Compound  Symmetry  Case  Functional  Remark  Work function φ [eV]
SnSiTe  -  germanium-for-silicon substitution in a sheet, doped with 5.56% germanium  r²SCAN  -  4.89
(001) orthorhombic Ta2NbSi6 surface  C222, No. 21  13.1 Å thin film  GGA-PBE  -  4.34
(010) orthorhombic Zr4CrN5 surface  Immm, No. 71  9.0 Å thin film  HSE  doubtful: this k-mesh is coarse for a metal  2.01
LiNiSSe  P3m1  (11-20) surface, 6.9 Å film  GGA-PBEsol  -  4.89
(10-10) Zr2AlN MAX phase surface  -  11.3 Å thin film  GGA-PBE  -  3.82
LiFeAs  -  (100) film, roughly 8 Å in thickness, outermost Li sites occupied by Cd  GGA-PBEsol  -  4.47
TiVFe2  P4/mmm  (110) surface, 8.1 Å film  GGA-PBEsol  doubtful  4.52
(11-20) trigonal Co2NiSi6 surface  P-3m1, No. 164  3.8 Å thin film  r²SCAN  -  4.78
(0001) rhombohedral Ti3N2 surface  R-3c, No. 167  4.8 Å thin film  WC  -  4.39
Mo3Sn  -  (0001) film, ~9 Å thick  GGA-PBEsol  -  4.64
(11-20) trigonal ZnSiP2 surface  P3m1, No. 156  5.6 Å thin film  GGA-PBE  -  5.47
(100) orthorhombic PtPdSi2 surface  Pmn21, No. 31  3.6 Å thin film  GGA-PBE  -  4.87